Computed values

cubic tungsten silicide (WSi) (P2<sub>1</sub>3) (+4.5% [111] uniaxial strain) was studied in DFT (r2SCAN), where its density of states within about 0.2 eV of the Fermi level equals 0.573 states/eV per atom, its energy relative to the unstrained cell equals 30.02 meV/atom and its uniaxial stress, positive in tension equals 14.61 GPa.
Mn2Co3Ge (P-3m1) (at 6 GPa) was studied in r2SCAN+rVV10, where its density of states within about 0.2 eV of the Fermi level equals 0.331 states/eV per atom, its spin polarisation near the Fermi level equals 86.11 % and its largest spin moment on one atom equals 3.139 μB.
Al2W3Ni (C2) (at 8 GPa) was studied in WC, where its density of states within about 0.2 eV of the Fermi level equals 0.732 states/eV per atom.
Within DFT (r2SCAN), tetragonal NpCuSbO (P4/nmm) is found to have a density of states within about 0.2 eV of the Fermi level of 0.833 states/eV per atom, a spin polarisation near the Fermi level of 72.83 % and a largest spin moment on one atom of 3.563 μB.
Within HSEsol, orthorhombic Mg-Cd-Ga compound MgCd<sub>3</sub>Ga<sub>5</sub> (Fmm2) (sheared by +2.4% between the [100] and [001] axes) is found to have a density of states within about 0.2 eV of the Fermi level of 0.321 states/eV per atom.
trigonal Hf<sub>3</sub>B<sub>2</sub>N (P-3m1) (+1.2% [0001] uniaxial strain) was studied in r2SCAN+SOC, where its density of states within about 0.2 eV of the Fermi level equals 0.280 states/eV per atom.
monoclinic palladium platinum boride (Pd<sub>2</sub>PtB<sub>2</sub>) (C2) was studied in DFT (LDA), where its density of states within about 0.2 eV of the Fermi level equals 0.149 states/eV per atom.
Within DFT-PBEsol, tetragonal Ti-Co-Al compound Ti<sub>3</sub>Co<sub>5</sub>Al<sub>2</sub> (P4/mmm) is found to have a density of states within about 0.2 eV of the Fermi level of 0.743 states/eV per atom, a spin polarisation near the Fermi level of 13.15 %, a largest spin moment on one atom of 0.874 μB, a magnetocrystalline anisotropy (positive for an easy axis) of -0.002 meV/atom, a magnetocrystalline anisotropy per volume (positive for an easy axis) of -0.025 MJ/m³ and an orbital moment of the most magnetic element of 0.015 μB.
Within DFT-PBEsol, monoclinic Ni-Cu-Al compound Ni<sub>2</sub>CuAl (P2/m) is found to have a density of states within about 0.2 eV of the Fermi level of 0.696 states/eV per atom.
hexagonal Re-Ir compound ReIr<sub>3</sub> (P6<sub>3</sub>/mmc) was studied in DFT (r2SCAN) (remark: doubtful), where its density of states within about 0.2 eV of the Fermi level equals 0.760 states/eV per atom.
Hf2W (C2/m) was studied in DFT-PBEsol, where its density of states within about 0.2 eV of the Fermi level equals 0.922 states/eV per atom, its shear modulus (Hill average) equals 70.35 GPa, its Young's modulus (Hill average) equals 182.1 GPa, its Poisson's ratio (Hill average) equals 0.294, its longitudinal speed of sound in a polycrystal equals 3.935 km/s and its transverse speed of sound in a polycrystal equals 2.125 km/s.
monoclinic Ru-Nb compound RuNb<sub>3</sub> (P2<sub>1</sub>/m) (constrained to the RuMo<sub>3</sub> lattice) was studied in DFT-PBEsol, where its density of states within about 0.2 eV of the Fermi level equals 1.085 states/eV per atom.
Within DFT-PBEsol, alpha-NbPd<sub>3</sub> ((110)-plane biaxial strain: +3%) is found to have a density of states within about 0.2 eV of the Fermi level of 0.488 states/eV per atom, a mean Fermi velocity of 4.442 10⁵ m/s, an energy relative to the unstrained cell of 32.01 meV/atom and a mean in-plane stress, positive in tension of 11.28 GPa.
Co5Al (P-62m) (-2% biaxial strain in the (0001) plane) was studied in MS-PBEl, where its density of states within about 0.2 eV of the Fermi level equals 0.840 states/eV per atom, its spin polarisation near the Fermi level equals -53.96 % and its largest spin moment on one atom equals 1.626 μB.
tetragonal Li-Ag compound Li<sub>4</sub>Ag<sub>3</sub> (I4/mmm) (constrained to the Mg<sub>4</sub>Ag<sub>3</sub> lattice) was studied in OFR2, where its density of states within about 0.2 eV of the Fermi level equals 0.330 states/eV per atom.
cubic Ti-Ni compound TiNi<sub>3</sub> (Fm-3m) was studied in DFT-PBEsol, where its density of states within about 0.2 eV of the Fermi level equals 0.831 states/eV per atom and its mean Fermi velocity equals 2.607 10⁵ m/s.
Within PBEsol+D3(BJ), trigonal Sn<sub>3</sub>S<sub>3</sub>Se<sub>2</sub>Te (P3m1) (remark: doubtful: the average over energy may be far from the value at the Fermi level itself, and can even change the other way) is found to have a density of states within about 0.2 eV of the Fermi level of 0.154 states/eV per atom.
Within WC, tetragonal Pd-Ag-Sn compound PdAgSn<sub>4</sub> (P4/mmm) is found to have a density of states within about 0.2 eV of the Fermi level of 0.384 states/eV per atom.
Within WC, CrIr3 (Pm-3m) (+1.5% uniaxial strain along [111]) is found to have a density of states within about 0.2 eV of the Fermi level of 0.739 states/eV per atom, a mean Fermi velocity of 5.591 10⁵ m/s, a spin polarisation near the Fermi level of 40.45 % and a largest spin moment on one atom of 1.671 μB.
TiPtAl2 (P4/mmm) was studied in mBEEF, where its density of states within about 0.2 eV of the Fermi level equals 0.342 states/eV per atom and its mean Fermi velocity equals 4.441 10⁵ m/s.
Within DFT-PBEsol, fluorite-type tin dioxide (Fm-3m) is found to have a density of states within about 0.2 eV of the Fermi level of 0.183 states/eV per atom and a mean Fermi velocity of 1.534 10⁵ m/s.
Within DFT-PBEsol, trigonal CV<sub>2</sub> (P-3m1) (+2.4% [0001] uniaxial strain) is found to have a density of states within about 0.2 eV of the Fermi level of 0.504 states/eV per atom, a mean Fermi velocity of 2.076 10⁵ m/s, an energy relative to the unstrained cell of 7.811 meV/atom and a uniaxial stress, positive in tension of 9.800 GPa.
tetragonal erbium silver telluride (ErAgTe<sub>2</sub>) (P-42<sub>1</sub>m) (2 GPa) was studied in mBEEF, where its density of states within about 0.2 eV of the Fermi level equals 1.205 states/eV per atom, its spin polarisation near the Fermi level equals -92.62 % and its largest spin moment on one atom equals 2.643 μB.
layered perovskite distrontium ruthenate was studied in DFT (LDA), where its density of states within about 0.2 eV of the Fermi level equals 0.491 states/eV per atom.
Within DFT-PBEsol, tetragonal Hf-Mn-Ag compound Hf<sub>3</sub>Mn<sub>2</sub>Ag (P4/mmm) is found to have a density of states within about 0.2 eV of the Fermi level of 0.797 states/eV per atom.
hexagonal Sc-Co-Ga compound Sc<sub>3</sub>CoGa (P6<sub>3</sub>/mmc) was studied in DFT (r2SCAN), where its density of states within about 0.2 eV of the Fermi level equals 0.790 states/eV per atom.
Within DFT (LDA), orthorhombic Mn-Fe-Pt-Pd compound MnFe<sub>3</sub>PtPd (Pmm2) (remark: doubtful) is found to have a density of states within about 0.2 eV of the Fermi level of 1.066 states/eV per atom, a spin polarisation near the Fermi level of -15.27 %, a largest spin moment on one atom of 2.646 μB, a magnetocrystalline anisotropy (positive for an easy axis) of 0.068 meV/atom, a magnetocrystalline anisotropy per volume (positive for an easy axis) of 0.917 MJ/m³ and an orbital moment of the most magnetic element of 0.060 μB.
tetragonal Fe-Co-Al compound Fe<sub>4</sub>CoAl<sub>5</sub> (P4/mmm) was studied in WC (remark: doubtful), where its density of states within about 0.2 eV of the Fermi level equals 1.028 states/eV per atom and its largest spin moment on one atom equals 0.618 μB.
Within DFT (r2SCAN), cubic barium iridium scandium oxide (Ba<sub>2</sub>IrScO<sub>6</sub>) (Fm-3m) is found to have a density of states within about 0.2 eV of the Fermi level of 0.284 states/eV per atom, a spin polarisation near the Fermi level of -99.59 %, a shear modulus (Hill average) of 91.90 GPa, a Young's modulus (Hill average) of 232.2 GPa, an elastic constant C11 of 299.9 GPa and an elastic constant C12 of 95.46 GPa.
Within r2SCAN+rVV10, monoclinic MoTiSe<sub>3</sub>Te (Cm) is found to have a density of states within about 0.2 eV of the Fermi level of 0.623 states/eV per atom.
tetragonal V-Cr compound V<sub>2</sub>Cr<sub>3</sub> (I4/mmm) ((001)-plane biaxial strain: -1%) was studied in DFT-PBEsol, where its density of states within about 0.2 eV of the Fermi level equals 0.629 states/eV per atom, its energy relative to the unstrained cell equals 4.109 meV/atom and its mean in-plane stress, positive in tension equals -5.328 GPa.
Within TM, SrAuAs (P-6m2) (+2.4% biaxial strain in the (0001) plane, other dimensions held) is found to have a density of states within about 0.2 eV of the Fermi level of 0.207 states/eV per atom, a mean Fermi velocity of 3.737 10⁵ m/s, an energy relative to the unstrained cell of 16.69 meV/atom and a mean in-plane stress, positive in tension of 4.351 GPa.